Simulation summary

Within r²SCAN, Be substituting for Mo at the (112) coherent twin boundary in molybdenum (space group No. 229) is found to have a Bader charge on Be at the site closest to the fault plane of 0.70 e, a d_min(Be–X) at the site nearest the fault plane, X = any neighboring atom of 2.717 Å, a Bader charge of Be far from the fault of 0.71 e, a shortest interatomic distance to Be at a site far from the fault of 2.718 Å and a relaxation volume far from the fault of -4.8 Å^3.
Within transition-state theory on optB88-vdW//r²SCAN+rVV10, bis(acetylacetonato)dioxomolybdenum adsorbed on a full inhibitor layer of acetylacetone (enol) (bound by Hacac + NH2* → C5H7O2* + NH3; 3.4 per nm²) on non-crystalline Si3N4 with 4.3 surface NH2 and 4.3 surface NH per square nanometer (in-plane cell area 1.16 nm²) (remark: not checked against measurements; crowded by its periodic images; one patch of a glass that a learned potential made; the slab has a lower form; with estimated vibrations) is found to have an Arrhenius activation energy of molecular desorption at 250 °C of 1.22 eV, a base-10 logarithm of the rate constant for desorption of the intact molecule in s⁻¹ at 150 °C of 4.0, a base-10 logarithm of the rate constant for desorption of the intact molecule in s⁻¹ at 250 °C of 6.8 and a base-10 logarithm of the rate constant for desorption of the intact molecule in s⁻¹ at 350 °C of 8.7.
Within HSE06 on r²SCAN geometries, an In atom (neighbours O at 2.06, 2.09, 2.13, 2.18 and 2.27 Å; nearest metal Ga at 2.95 Å; 5.28 Å from the defect) at an O vacancy holding one H (charge 0; as H on metal; the missing O was bonded to 2 In and 1 Zn; nearest metals In at 1.9 Å, In at 2.2 Å, Zn at 2.4 Å, Ga at 3.4 Å and Ga at 3.6 Å) in non-crystalline InGaZnO4 (remark: a learned potential made the glass; it may ionize in a larger cell; this form is never the stable one in HSE06) is found to have a s-projected atomic spin population (PAW sphere) of 0.003 electrons, a l = 1 projected spin population in the atom's PAW augmentation sphere of 0.001 electrons and a d contribution to the atomic spin moment inside the PAW sphere of 0.000 electrons.
the abstraction TiCl4(g) + SiCl3(g) → TiCl3(g) + SiCl4(g) was studied in PBE0-D3(BJ)//ωB97X-D3(BJ) (remark: the same calculation in ωB97M-V missed its lab check on transition metals' reaction enthalpies), where its heat of reaction ΔH at 298 K equals -81.5 kJ/mol.
vanadium interstitial in amorphous WN (inserted into the largest voids, then relaxed, average over sites) was studied in r²SCAN (remark: this method missed its lab check; a learned potential made the glass; single hops understate the barrier to diffusion), where its lowest barrier for a single hop equals 1.40 eV and its transition-state solution energy for the easiest hop, relative to bulk vanadium equals 0.28 eV.
Within GGA-PBEsol, Ca_i in monoclinic hafnium dioxide (lowest-energy state along the hop path) (remark: a rival form or path lies close; not checked against measurements) is found to have a lowest of the three principal elastic dipole components, charge +2, Fermi level pinned to the VBM (positive = lattice dilation) of 7.8 eV, a second-largest principal value of the elastic dipole tensor Pij at q = +2 with the Fermi level at the valence band edge (positive sign for expansion) of 19.3 eV and a largest principal value of the elastic dipole tensor in charge state +2 with the Fermi level at the VBM (positive for lattice expansion) of 23.2 eV.
A C atom (in C2H6AlO; bonded to 2 H, C and Al) of the adsorbed product of the step O-AlEt2* + H2O → O-AlEt(OH)* + C2H6 (earlier: AlEt3 monomer binds at O-H and loses Et as C2H6) on SiO2(101) (α-cristobalite, single SiOH: 4.9 nm⁻²) (adsorbate coverage of 0.61 per nm²) was studied in r²SCAN ΔSCF on r²SCAN+rVV10 geometries (remark: its lab check passed, but had no case like this; the product may have lower forms), where its C 1s core-electron binding energy (CEBE) from the adsorbate-free substrate's vacuum level on a scale anchored to one measured line equals 289.06 eV.
the gas-phase reaction Ti(iPr)Cl3 → TiCl3 + iPr was studied in a collision-limit estimate on ωB97M-V//PBE0-D3(BJ) (remark: not checked against measurements; unsure, as CCSD(T) disagrees), where its maximum possible log10 k∞ at 200 °C, k∞ in s⁻¹ equals -1.0, its maximum possible log10 k∞ at 300 °C, k∞ in s⁻¹ equals 2.5 and its maximum possible log10 k∞ at 400 °C, k∞ in s⁻¹ equals 4.9.
Within HSE06 (relaxed in HSE06), a peroxide defect (q = +2) formed by hole self-trapping in amorphous In-Zn oxide with In:Zn = 1:2 (on atoms within a few Å of an O site at the top of the valence band, originally bonded to Zn at 1.89 Å, Zn at 2.00 Å, In at 2.17 Å, In at 2.51 Å) (remark: a learned potential made the glass; not checked against measurements, and a related check on crystals missed; one site in one model; includes a lasting rearrangement of the glass) is found to have a U_eff of -0.29 eV.
gaseous SnCl3(NCO) (name: trichloro(isocyanato)tin) was studied in binary-encounter-Bethe (BEB) theory on Hartree-Fock orbitals with an ωB97M-V threshold (remark: not checked against measurements), where its total electron-impact ionization cross section Q_ion(12 eV) equals 0.0379 Å², its total electron-impact ionization cross section Q_ion(15 eV) equals 1.01 Å², its total electron-impact ionization cross section Q_ion(20 eV) equals 4.39 Å², its total electron-impact ionization cross section Q_ion(30 eV) equals 9.53 Å², its total electron-impact ionization cross section Q_ion(50 eV) equals 14.0 Å² and its total electron-impact ionization cross section Q_ion(70 eV) equals 15.1 Å².
Within CCSD(T)//ωB97X-D3(BJ), the gas-phase dissociative electron attachment e⁻ + iPr-fmd → CH3CHNCHNCH(CH3)2 + CH3⁻ (parent molecule: the neutral radical of the N,N'-diisopropylformamidinato ligand) (remark: not checked against measurements) is found to have a thermodynamic threshold energy at 0 K of 1.00 eV.
Within ωB97M-V//ωB97X-D3(BJ), the gas-phase dissociation Ni(allyl)2⁺ → Ni(allyl) + allyl⁺ (remark: not checked against measurements; the double hybrid and the other functionals disagree) is found to have a D(0 K) of 3.96 eV.
The reaction RuO4 → RuO3* + O* at a full inhibitor layer of ethanol (bound by EtOH → C2H5O* + ½ H2; 4.7 per nm²) on clean copper (111) surface (in-plane cell area 1.48 nm²) was studied in r²SCAN+rVV10 (remark: not checked against measurements; the inhibitors move aside, over an unknown barrier), where its reaction energy from the separated reactants to the adsorbed products equals -3.15 eV.
Within RPBE//rev-vdW-DF2, AlBr2Cl(ads) → AlBr2(ads) + Cl(ads) on Al-terminated Al3Ta(110) (remark: this method puts whole depositions too far uphill) is found to have a reaction energy E_rxn, non-interacting separate adsorbates of 0.31 eV.
gaseous Zr(OMe)4 (name: tetramethoxozirconium) was studied in B2GP-PLYP-D3(BJ)//ωB97X-D3(BJ) (remark: not checked against measurements; the ion is at best metastable), where its EA_adiab equals -0.62 eV and its anion VDE equals 0.94 eV.
A C atom (bonded to H and 2 O) of intact adsorbed HCOOH on bare anatase-phase TiO2 (101) substrate (adsorbate coverage of 0.86 per nm²) was studied in HSE06 ΔSCF on r²SCAN+rVV10 geometries (remark: less sure, as electrons probably drifted into a level that the hole pulls down), where its C 1s core-electron binding energy (CEBE) from the adsorbate-free substrate's vacuum level on a scale anchored to one measured line equals 295.30 eV.